First-principles data

Within Stillinger-Weber (force field), Zn5S2SeTe2 [R3m] is found to have a V/N of 24 Å³ per atom. Within r²SCAN, tetragonal Pd5 Zn1 [P4/mmm, #123] is found to have a V/N of 15 Å³ per atom. Within r²SCAN, trigonal Ca1 Ga2 Pt2 Sc1 [P$\bar{3}$m1, #164] is found to have a V/N of 19 Å³ per atom. Within PBEsol, trigonal Ni6 Sc2 Si1 [P$\bar{3}$m1, #164] is found to have a V/N of 13 Å³ per atom.